Calculated properties

[r2SCAN+U] triclinic Rb2Pu3OsO12 in P-1: net magnetic moment = 0.00 μB per atom
[DFT (r2SCAN)] SrAg2Zn in Cmcm: interband ε2 (0.5 eV) = 106, interband ε2 (0.75 eV) = 52, interband ε2 (1 eV) = 33, interband ε2 (1.25 eV) = 25, interband ε2 (1.5 eV) = 20, interband ε2 (2 eV) = 12